Simulation summary

Q: What does optB88-vdW//rev-vdW-DF2 give for the splitting of surface-bound NH₃ into surface-bound NH₂ and H on the ruthenium (0001) surface already carrying 1.3 ethylcyclopentadienyl ligands per square nanometer (surface cell area 1.59 nm²) (remark: the same calculation in rev-vdW-DF2 missed its lab check on clean surfaces' barriers; any barrier to entering the layer is left out)?
A: The energy of the transition state relative to the gas-phase reactant is 0.28 eV.